Rh [Fm$\bar{3}$m, No. 225], [1$\bar{1}$0] step on the (110) surface, unreconstructed, one layer high
functional: RPBE on rescaled PBEsol geometries
remark: not checked against measurements; not converged with the slab's thickness or the k-mesh; not resolved from the numerical error
step-step repulsion coefficient A (in an energy per length of A/w² for terraces of width w): 70 meV Å